Calculated properties

AlAs3GaIn (Imm2), (010) surface plane, 8.2 Å film
functional: PBEsol+D3
remark: doubtful: it includes the strain energy of another functional's geometry
surface energy: 0.82 J/m2

AgAlLi2N2 (Pmn21), (100) surface plane, 8.0 Å film
functional: GGA-PBE
remark: doubtful: the cells may differ in a second way, such as a distortion that only some of them made, so their differences needn't come from the stated change
surface energy: 0.64 J/m2

AlGaInPSb2 (P21), neutral Ga-site vacancy (VGa), 24-atom cell, from the pure elements
functional: PET-OMAD-S (machine-learned potential)
energy of formation: 2.08 eV

ordered Hf0.5Zr0.5O2 (I-4m2), Ta on the Hf site (TaHf), 1 in 5
functional: GGA-PBEsol
remark: doubtful
substitutional energy: 3.21 eV

ordered Mg0.2Zn0.8S0.2Se0.8 (R3m), (11-20) surface plane, 8.0 Å film
functional: r²SCAN
EA: 3.41 eV

cubic AlAs, (110) surface plane, 12.2 Å film
functional: r²SCAN
valence band maximum below the vacuum level: 5.63 eV
lab value: AlAs (F-43m): ionisation energy = 6 eV

Hg4STe3 (I-42m), I substituting for S, 1 in 4
functional: PET-OMAD-S (machine-learned potential)
substitutional energy: -0.38 eV

FeMnNi2 (I-4m2), Cu on the Mn site (CuMn), 20% Cu
functional: LDA
remark: doubtful: the cell may not be fully relaxed
lattice parameter a: 3.453 Å
c lattice constant: 6.868 Å
mean distance between the dopant and its 12 nearest neighbours: 2.456 Å
volume change per atom: 3.303 %

PtSn, (10-10) film, about 7 Å thick, with Ge for the outermost Sn
functional: GGA-PBEsol
mean nearest-neighbour distance: 2.577 Å
vertical distance between the top and bottom atoms: 4.711 Å
nearest-neighbor distance between a substituted site and the rest of the film: 2.541 Å

BiSbSeTe2 (Pm)
functional: r2SCAN+D3(BJ)
remark: doubtful: it includes the strain energy of another functional's geometry
enthalpy of formation: -0.23 eV atom⁻¹

GeHfO8Si2 (P-1)
functional: MACE-MPA-0+D3(BJ) (machine-learned potential)
shear modulus (VRH average): 149.1 GPa
E_Hill: 373.9 GPa
highest zone-center phonon frequency of the computed cell: 872.3 cm⁻¹
mixing energy relative to Hf3GeO8 and Si3GeO8 in the C2/m structure: 57.93 meV/atom
Voigt-Reuss-Hill Poisson ratio ν_VRH: 0.254
polycrystalline longitudinal sound velocity: 8.353 km s⁻¹

ZrPtSi2 (Pmn21), (100) surface, 6.1 Å film
functional: WC
work function Φ: 4.18 eV

Al12MoNb2Ta (Pmmm)
functional: GGA-PBEsol
mean density of states in a window of roughly ±0.4 eV centred on E_F: 0.261 states/eV per atom

BiPd (P63/mmc), neutral H interstitial (H(i)), 32-atom cell, Pd-rich
functional: GGA-PBEsol
energy of formation: 0.52 eV

Sn2Ge5Si (I-4), B substituting for Si, 1 in 4
functional: RPBE
remark: doubtful: it includes the strain energy of another functional's geometry
substitutional energy: 1.06 eV

N2NbZr (P-6m2), neutral N-site vacancy (VN), 36-atom cell
functional: GGA-PBE
mean radial displacement of the defect's first coordination shell (positive outward): 0.013 Å
greatest distance moved by any host atom: 0.075 Å

alpha-Li3N, Cd on the Li site (CdLi) (6-fold site), 1 in 24
functional: PET-OMat-S (machine-learned potential)
substitutional energy: 1.92 eV

GeSb2Te4, neutral Sb-site vacancy (VSb) (site 1 of 2) in a sheet, 28-atom cell
functional: WC
remark: doubtful
work function Φ: 4.87 eV

ordered Ga0.5Al0.5N (P4/mmm), (110) surface plane, 10.4 Å film
functional: HSE06@PBE
computed band gap: 1.84 eV

PbSrSn2O6 (P4/mmm)
functional: GGA-PBE
electron band mass: 0.21 m0

ordered MoS0.75Te1.25 (Pm)
functional: GLLB-SC
hole conductivity effective mass (directional harmonic mean): 1.734 m0

Be3ZnO3Se (Pm), In substituting for Zn, 1 in 4
functional: GGA-PBE
remark: doubtful: it includes the strain energy of another functional's geometry
substitutional energy: 1.52 eV

BN, Ge on the B site (GeB) in a sheet, 1 in 16
functional: LDA
remark: doubtful
valence band maximum below the vacuum level: 5.43 eV

ordered Ge0.5Si0.5O2 (Cc), (010) surface plane, 13.3 Å film
functional: GGA-PBE
surface energy: 1.12 J/m2